We ran DFT (r2SCAN) on an In atom (bonded to 5 O; 3.52 Å from the defect) at an O vacancy (charge 0; the missing O was bonded to 3 In and 1 Zn; nearest metals In at 2.0 Å, Zn at 2.4 Å, In at 2.5 Å, In at 2.5 Å and In at 3.0 Å) in amorphous In-Ga-Zn oxide (In:Ga:Zn = 1:3:6) (remark: such values missed their lab check, which had only other elements; a learned potential made the glass; it may ionize in a larger cell) and found that its ¹¹⁵In quadrupolar coupling constant C_Q is -120 MHz and its quadrupolar asymmetry parameter η_Q is 0.52. When an In atom (bonded to 4 O and 1 H; to 5 O without the defect; 1.93 Å from the defect) at an O vacancy holding one H (charge -1; as H on metal; the missing O was bonded to 2 In, 1 Ga and 1 Zn; nearest metals Zn at 2.0 Å, Ga at 2.1 Å, In at 2.3 Å, In at 2.5 Å and In at 3.2 Å) in a-InGaZnO (In:Ga:Zn = 3:1:1) is calculated with HSE06 on r²SCAN geometries (remark: such values missed their lab check, which had only other elements; a learned potential made the glass; it may ionize in a larger cell; metals trap two of the electrons, and in HSE06 such forms are almost never as stable as charge +1), the ¹¹⁵In quadrupolar coupling constant C_Q is -229 MHz. We ran r²SCAN with semicore states on an In atom (bonded to 6 O at 2.09 to 2.52 Å) in amorphous In-Ga-O with In:Ga = 2:1 (pristine, quenched model 3) (remark: such values missed their lab check, which had only other elements; a learned potential made the glass) and found that its ¹¹⁵In quadrupolar coupling constant C_Q is 380 MHz. When an In atom (bonded to 6 O at 2.14 to 2.29 Å) in a-InGaZnO (In:Ga:Zn = 2:1:2) (pristine, quenched model 7) is calculated with r²SCAN with semicore states (remark: such values missed their lab check, which had only other elements; a learned potential made the glass), the ¹¹⁵In quadrupolar coupling constant C_Q is 97 MHz.